DFT results

A Ga atom (bonded to 5 O; to 4 O without the defect; 3.79 Å from the defect) at interstitial H (charge -1; as H on metal; nearest metals Ga at 1.6 Å, Ga at 2.6 Å, Ga at 2.7 Å, Ga at 2.8 Å and Zn at 2.9 Å) in amorphous gallium-zinc oxide (5:1 Ga:Zn) was studied in r²SCAN (remark: such values missed their lab check; a learned potential made the glass; usually not the lowest form at this charge; the sign means little, as η is near 1), where its quadrupole interaction constant C_Q of the ⁷¹Ga nucleus equals -9.3 MHz and its quadrupole asymmetry parameter η equals 0.92. A Ga atom (bonded to 4 O; 3.90 Å from the defect) at interstitial H (charge -1; as a hydroxyl; nearest metals Ga at 2.5 Å, Ga at 2.6 Å, In at 2.8 Å, Ga at 2.8 Å and Ga at 3.6 Å) in amorphous In-Ga-Zn-O (In:Ga:Zn = 1:4:1) was studied in r²SCAN (remark: such values missed their lab check; a learned potential made the glass; metals trap two of the electrons, and in HSE06 such forms are almost never as stable as charge +1), where its quadrupole interaction constant C_Q of the ⁷¹Ga nucleus equals 20.1 MHz and its quadrupole asymmetry parameter η equals 0.34. Within HSE06 on r2SCAN geometries, a Ga atom (bonded to 4 O; 3.58 Å from the defect) at an O vacancy holding two H (charge 0; as two H on metals; the missing O was bonded to 1 In and 2 Ga; nearest metals Ga at 1.6 Å, Ga at 2.1 Å, In at 2.4 Å, Ga at 3.2 Å and Ga at 3.6 Å) in amorphous indium-gallium oxide (1:5 In:Ga) (remark: such values missed their lab check; a learned potential made the glass) is found to have a quadrupole interaction constant C_Q of the ⁷¹Ga nucleus of 22.4 MHz. Within r²SCAN, a Ga atom (bonded to 5 O; to 4 O without the defect; 2.48 Å from the defect) at interstitial H (charge +1; as a hydroxyl; nearest metals Ga at 2.4 Å, Ga at 2.5 Å, Ga at 2.8 Å, Ga at 3.0 Å and Ga at 3.1 Å) in Ga<sub>2</sub>O<sub>3</sub> in the amorphous phase (remark: such values missed their lab check; a learned potential made the glass; includes a lasting rearrangement of the glass) is found to have a quadrupole interaction constant C_Q of the ⁷¹Ga nucleus of -27.1 MHz and a quadrupole asymmetry parameter η of 0.31. A Ga atom (bonded to 5 O at 1.86 to 2.03 Å) in amorphous gallium-zinc oxide (2:1 Ga:Zn) (defect-free, quenched sample 4) was studied in LAK on r2SCAN geometries (remark: such values missed their lab check; a learned potential made the glass), where its quadrupole interaction constant C_Q of the ⁷¹Ga nucleus equals -8.1 MHz.